Calculated properties

| crystal | symmetry | system | method | result |
|---|---|---|---|---|
| Ca2Co2Cu | Immm | spiral order, spins rotating in 120° steps | GGA-PBEsol | mean nearest-neighbor separation 2.575 Å |
| NiSe4W | P2/c | under uniaxial strain of +1.5% in the [100] direction, other dimensions fixed | r²SCAN | mean nearest-neighbor separation 2.433 Å; minimum first-shell distance around Ni 2.414 Å; maximum first-shell bond length around nickel 2.456 Å |
| AlHfNi | P-62m | under uniaxial strain of -3.6% in the [1-100] direction, other dimensions fixed | r²SCAN | mean nearest-neighbor separation 2.502 Å; minimum first-shell distance around Hf 2.629 Å; maximum first-shell bond length around hafnium 2.966 Å |
| MgO5V2 | Cmcm | +1.12% shear deformation between [001] and [100] | r²SCAN | mean nearest-neighbor separation 1.804 Å; minimum first-shell distance around V 1.633 Å; maximum first-shell bond length around vanadium 1.633 Å |
| Li2S4ScY | P2/m | lattice fixed to that of Li2YScSe4 | GGA-PBEsol | mean nearest-neighbor separation 2.703 Å; mean bond length between the S site and its 6 nearest neighbours 2.765 Å |
| F6KRh | R-3 | (10-10) biaxial strain, ε∥ = +2%, ε⊥ = 0 | r²SCAN | mean nearest-neighbor separation 1.991 Å; minimum first-shell distance around K 2.814 Å; maximum first-shell bond length around potassium 3.006 Å |
| GeSi5 | P-3m1 | under uniaxial strain of +2% in the [0001] direction, other dimensions fixed | r²SCAN | mean nearest-neighbor separation 2.382 Å; minimum first-shell distance around Si 2.375 Å; maximum first-shell bond length around silicon 2.430 Å |
| Al5As3N2 | R3m | lattice fixed to that of Ga5N2As3 | r²SCAN | mean nearest-neighbor separation 2.154 Å; average distance from the Al site to its first coordination shell 2.275 Å |
| Co6Ge4Si2Zr | P-6m2 | (0001) biaxial strain, ε∥ = +3%, ε⊥ = 0 | r²SCAN | mean nearest-neighbor separation 2.422 Å; minimum first-shell distance around Zr 2.585 Å; maximum first-shell bond length around zirconium 3.190 Å |
| LaMnNP | P4/nmm | (001) biaxial strain, ε∥ = +3%, ε⊥ = 0 | GGA-PBEsol | mean nearest-neighbor separation 2.065 Å; minimum first-shell distance around La 2.498 Å; maximum first-shell bond length around lanthanum 2.751 Å |
| Hf3Si3N8 | R3 | +4.5% biaxial strain in the (0001) plane, other dimensions held | GGA-PBEsol | mean nearest-neighbor separation 1.828 Å; minimum first-shell distance around N 1.729 Å; maximum first-shell bond length around nitrogen 1.986 Å |
| Cr4WZr | Pmma | lattice fixed to that of MoWCr4 | GGA-PBEsol | mean nearest-neighbor separation 2.485 Å; mean bond length between the Zr site and its 16 nearest neighbours 2.837 Å |